Simulation summary

Q: What does r2SCAN ΔSCF give for a random atom in amorphous indium gallium oxide with an atomic In:Ga ratio of 2:1 (no defects) (remark: not checked against measurements; a learned potential made the glass)?
A: The average Ga 2p binding energy shift of 4 sites with respect to the Ga average in the defect-free film is 0.03 eV, the ΔBE(Ga 2p) relative to the Ga mean in the defect-free film (min of 4 sites) is -0.14 eV, the Ga 2p BE shift vs. the defect-free film's Ga mean (highest of 4 sites) is 0.24 eV, the 1-sigma scatter of the gallium 2p core-electron binding energy shift (ΔCEBE) across 4 sites is 0.16 eV, the average In 3d binding energy shift of 4 sites with respect to the In average in the defect-free film is -0.06 eV and the ΔBE(In 3d) relative to the In mean in the defect-free film (min of 4 sites) is -0.10 eV.

Q: What does B3LYP-D4/C-PCM give for the sixth intermediate in the aqueous cleavage of the Si-N bond of Si(NH2)3-NH2 (a cluster model of silicon nitride) by H3PO4 with H3O⁺ (3 further explicit waters, etchant at 1 mol/L, its parts already together, associative path; at this point: adduct)?
A: The Si–N distance to the leaving group is 1.947 Å.

Q: What does PBEsol on HSE06 geometries give for the point defect P_{i} in zinc-blende InP (charge state 0, total spin 1/2, point group approx. Cs)?
A: The net unpaired spin on all indium atoms combined is 0.13 electrons and the net unpaired spin on all phosphorus atoms combined is 0.87 electrons.

Q: What does ωB97X-D3(BJ) give for gaseous SnEtCl (name: chloro(ethyl)tin)?
A: The centre-to-ligand Sn–C distance is 2.171 Å, the Sn–Cl interatomic distance is 2.371 Å and the C–Sn–Cl valence angle is 94 deg.

Task: estimate the r2SCAN-D4//PBE0-D3(BJ) result for the gas-phase reaction Ge(NEtMe)4 → Ge(NHMe)(NEtMe)3 + C2H4 (remark: not checked against measurements).
Answer: enthalpy of activation at 298 K (one step) 263.8 kJ mol⁻¹

Task: estimate the r2SCAN result for the 48 In atoms in amorphous indium zinc oxide with an atomic In:Zn ratio of 2:1 (defect-free, melt-quenched sample 1) (remark: such values missed their lab check, which had only other elements; a learned potential made the glass).
Answer: mean absolute ¹¹⁵In quadrupolar coupling constant C_Q over all sites 221 MHz, mean absolute value of C_Q (e²qQ/h) for ¹¹⁵In in the 3 InO4 polyhedra 274 MHz, mean absolute value of C_Q (e²qQ/h) for ¹¹⁵In in the 19 InO5 polyhedra 246 MHz and mean absolute value of C_Q (e²qQ/h) for ¹¹⁵In in the 26 InO6 polyhedra 198 MHz

Task: estimate the transition-state theory on RPBE//r2SCAN+rVV10 result for the etch step (*N)2(*NH)Sn(NH2) + HF(g) + H2O(g) → (*N)2(*NH)SnF + H2O(g) + NH3(g) (HF replacing NH2, with H2O as the proton's relay; Sn in place of the reacting Si atom) on β-Si3N4(0001) surface with 6.0 NH2 groups and 6.0 NH groups per nm² (supercell cross-section 1.50 nm²) (remark: r2SCAN+rVV10 missed its lab check on barriers; the products lie above the transition state).
Answer: log10 of the rate constant of crossing the barrier in s⁻¹ (from an intermediate, 25 °C) 6.5, log10 of the rate constant of crossing the barrier in s⁻¹ (from an intermediate, 250 °C) 9.1 and log10 of the rate constant of crossing the barrier in s⁻¹ (from an intermediate, 600 °C) 10.5

Q: What does HSE06 (partly with r2SCAN force constants) + T-matrix and Boltzmann transport give for P on O's site in wurtzite BeO (P63mc) (neutral, 1 unpaired electron, averaged over directions) (remark: the same calculation in r2SCAN missed its lab check; leaves out scattering by the defect's spin or reorientation; the change in the bonds probably reaches beyond the atoms calculated; from a small supercell, whose images affect the defect strongly)?
A: The lattice thermal conductivity at 300 K for a defect concentration of 1 × 10¹⁷ cm⁻³ is 382 W/mK, the lattice thermal conductivity κ_L (300 K, 1e18 defects/cm³) is 374 W/mK, the k_L (300 K, defect conc. 1e19 cm⁻³) is 315 W/mK, the κ_latt(300 K) at a defect concentration of 1×10²⁰ cm⁻³ is 149 W/mK and the κ_lat(300 K) at a defect concentration of 1×10²¹ cm⁻³ is 42.2 W/mK.

Task: estimate the PBEsol on r2SCAN+rVV10 geometries result for the Mo/o-Hf0.5Zr0.5O2/Mo stack in short circuit ((001)-oriented Pca2_1 film, (110)-oriented metal) (8 cation planes thick, ordered alloy, bcc Mo strained to fit the film, abrupt single-domain model, polarization counted from cubic fluorite, with 1/2 O added and 1/2 H added for each outermost cation at its top interface, polarized away from the top interface) (remark: not checked against measurements; includes any change in the interface's reconstruction).
Answer: energy change from the stoichiometric interface (relative to O2 and H2 at 0 K, uncorrected) -4.41 eV per OH added

Task: estimate the r2SCAN+rVV10//rev-vdW-DF2 result for the reaction (Cp)* → cyclo[CCHCHCHCH]* + H* on N-terminated ε-TaN(10-11) (remark: the same calculation in rev-vdW-DF2 missed its lab check).
Answer: energy barrier for the surface reaction from the adsorbed initial state 0.83 eV

Q: What does scalar-relativistic r2SCAN give for an isolated K⁰–Rb⁰ atom pair (lowest state identified, spin-unrestricted SCF) (remark: spin-contaminated, so the true ground state's may differ)?
A: The excess of α over β electrons at an interatomic distance of 1.2 Å is 2.

Task: estimate the r2SCAN+rVV10 result for the reaction SiH3(NiPr2) → SiH3* + NiPr2* (dissociative adsorption) on bare Ir(111) (1.02 nm² cell) (remark: not checked against measurements; a structure isn't fully relaxed; crowded by its periodic images; other bonds change too).
Answer: product energy referenced to the separated reactants -2.69 eV

Task: estimate the HSE06 (partly with r2SCAN force constants) + T-matrix and Boltzmann transport result for the point defect As_{O} in α-Ga2O3 (R-3c) (direction-averaged, q = -1, n_def = 1e20 cm⁻³, carrier-phonon scattering not included) (remark: the same calculation in r2SCAN missed its lab check on dopants that give free carriers; the defect's scattering is probably a little low).
Answer: lattice thermal conductivity κ_L at 300 K including only the force-constant perturbation of the defect 10.3 W/mK

Q: What does HSE06 give for H adatom defect on a suspended 1T-PtS2 monolayer (remark: such values missed their lab check)?
A: The (+/0) level relative to the valence band maximum is 1.32 eV, the (+/0) level's depth below the conduction band minimum is 1.37 eV, the vacuum-aligned ε(+1/0) is -5.70 eV, the (0/-) level relative to the valence band maximum is 2.22 eV, the (0/-) level's depth below the conduction band minimum is 0.46 eV and the vacuum-aligned ε(0/-1) is -4.79 eV.

Q: What does PBE0-D3(BJ)/SMD//B3LYP-D4 give for W–O bond cleavage in WO2(OH)-OWO2OH (a cluster model of WO3) by HCl in aqueous solution (pathway with the new ligand coordinating to the metal first, 3 additional explicit waters, preformed etchant complex at 1 mol/L) (remark: this method missed its lab check; includes the metal's uptake of water; the metal may hold too few waters; forms with a further bridge, which can be much lower, were left out)?
A: The complexation free energy at 25 °C (reactant complex minus separated reactants) is -12.4 kJ mol⁻¹, the Gibbs free energy change at 25 °C from the separated reactants to transition state 1 (W-Cl bond-forming step) is -6.2 kJ mol⁻¹, the relative free energy ΔG of IM1 at 25 °C (bond still intact, new ligand other than water at the metal centre, separated reactants taken as zero) is -28.0 kJ mol⁻¹, the G(TS2) − G(separated reactants) for H transfer at 25 °C is 15.3 kJ mol⁻¹, the Gibbs free energy of the second intermediate (bond intact, new non-water ligand on the metal) relative to the separated reactants at 25 °C is 4.6 kJ mol⁻¹ and the ΔG of the product complex vs. separated reactants (25 °C) is 4.7 kJ mol⁻¹.

Q: What does r2SCAN+rVV10 give for polar orthorhombic (Pca21) HfO2 with Ce on 9.38% of the cation sites (stress-free, Hf29Ce3O64 SQS supercell, one configuration)?
A: The mean Z* of Ce is 5.47 e, the mean Z* of Hf is 5.25 e and the mean Z* of O is -2.64 e.